Simulation summary

- ZnSnF<sub>6</sub> [Fm-3m, cubic]: PBEsol formation enthalpy -2.40 eV per atom
- trigonal Rb<sub>2</sub>GeF<sub>6</sub>: r2SCAN D<sub>calc</sub> 4.23 g cm⁻³, E<sub>compound</sub> − E<sub>competing</sub> phases -64 meV/atom, cohesive energy per atom 4.19 eV per atom
- TaBeB [P-6m2, hexagonal]: r2SCAN D<sub>calc</sub> 11.26 g cm⁻³, E<sub>compound</sub> − E<sub>competing</sub> phases -82 meV/atom, cohesive energy per atom 6.71 eV per atom, total density of states (TDOS) at E<sub>F</sub> 0.06 per eV per atom
- fluorite-type RhH<sub>2</sub>: linear response in r2SCAN electron-phonon interaction constant λ 0.37
- LiLa2NbO6 [P21/c]: r2SCAN formation enthalpy -3.33 eV per atom
- Sr2YSbO6 [Fm-3m]: HSE06 calculated E<sub>gap</sub> 5.50 eV
- Sc5Pt9Si7 [P-6]: r2SCAN net magnetic moment μ 0.00 μ_B/atom
- RbPbI<sub>3</sub> [Cmcm, orthorhombic]: r2SCAN+rVV10 V/N 42.9 A^3/atom
- rock-salt ThAs: PBEsol, fully quasi-harmonic average linear CTE at 300 K from full quasi-harmonic PBEsol calculations 7.0 10⁻⁶/K
- CeTl [Pmmm]: r2SCAN (remark: the magnetic order is undecided) net magnetic moment μ 0.00 μ_B/atom
- Ca<sub>2</sub>SbH<sub>2</sub> [I4/mmm, tetragonal]: r2SCAN formation enthalpy -0.87 eV per atom
- wulfenite (PbMoO4) [I41/a]: r2SCAN net magnetic moment μ 0.00 μ_B/atom
- Ba2SbCl [R-3m]: r2SCAN+rVV10 D<sub>calc</sub> 4.61 g cm⁻³, E<sub>compound</sub> − E<sub>competing</sub> phases 76 meV/atom, cohesive energy per atom 4.07 eV per atom
- Cu<sub>2</sub>MgSiS<sub>4</sub> [Pmn2<sub>1</sub>, orthorhombic]: r2SCAN compression modulus 80 GPa
- TlLaTe<sub>2</sub> [R-3m, rhombohedral]: r2SCAN+rVV10 V/N 37.5 A^3/atom
- Li<sub>2</sub>PbO<sub>3</sub> [C2/c, monoclinic]: HSE06 net magnetic moment μ 0.00 μ_B/atom